MACE-MPA-0 (machine-learned potential) gives MgPbS2 in P4/mmm an energy of mixing ΔE_mix (reference states: PbS and MgS, both in space group Fm-3m) of 190.4 meV per atom.